Calculated properties

We ran r2SCAN+U+rVV10 on Cl6CrKY in C2/c and found that its electron effective mass m* is 37.00 m_e.
When F10Sn3Zr in Cmcm is calculated with r²SCAN, the electron effective mass m* is 1.70 m_e.
We ran r2SCAN+U on AcFeO3 in Imma and found that its electron effective mass m* is 9.00 m_e.
When C8H20Cl2CoN4O4 in P-1 is calculated with r2SCAN+rVV10, the electron effective mass m* is 33.00 m_e.
We ran r2SCAN+rVV10 on C9H5ClN2OS in P-1 and found that its electron effective mass m* is 5.30 m_e.
We ran r²SCAN on Ca3S7Sn2 in Pbam and found that its electron effective mass m* is 0.23 m_e.
When Na2Cr2SiSe6 in C2/m is calculated with r²SCAN, the electron effective mass m* is 1.80 m_e.
We ran r2SCAN+rVV10 on K3Po3SeTa in R3m and found that its electron effective mass m* is 1.10 m_e.
When C10H7Br5O in P-1 is calculated with r2SCAN+rVV10, the electron effective mass m* is 5.30 m_e.
When CoLa3S7Si in P63 is calculated with r²SCAN, the electron effective mass m* is 0.99 m_e.
When C7H14O2Cl2 in P1 is calculated with r2SCAN+rVV10, the electron effective mass m* is 1.10 m_e.
When Cs6AuBr2Cl3 in C2/m is calculated with r2SCAN+rVV10, the electron effective mass m* is 0.89 m_e.
We ran r²SCAN on RbTlUO4 in I4mm and found that its electron effective mass m* is 49.00 m_e.
We ran r²SCAN on AcCaN3Sn in Pmmn and found that its electron effective mass m* is 0.26 m_e.
We ran r²SCAN on RaPt2S4 in P21/m and found that its electron effective mass m* is 1.10 m_e.
When AcScNpO6 in P-31c is calculated with r²SCAN, the electron effective mass m* is 30.00 m_e.
We ran r²SCAN on antifluorite dilithium telluride and found that its electron effective mass m* is 0.36 m_e.
We ran r2SCAN+U on CrHg2O6Pa in R-3 and found that its electron effective mass m* is 0.64 m_e.
When BrF2U in Cmcm is calculated with r2SCAN+U, the electron effective mass m* is 5.60 m_e.
When CoK2Se2 in Ibam is calculated with r2SCAN+rVV10, the electron effective mass m* is 14.00 m_e.
We ran r²SCAN on CuF11NaZr2 in P-1 and found that its electron effective mass m* is 49.00 m_e.
We ran r2SCAN+rVV10 on CsKGeBr4 in I4mm and found that its electron effective mass m* is 0.26 m_e.
We ran r2SCAN+rVV10 on Dy2NdTe6Tl3 in C2/m and found that its electron effective mass m* is 0.59 m_e.
We ran r2SCAN+rVV10 on Cl6Fr2HoK in Fm-3m and found that its electron effective mass m* is 0.39 m_e.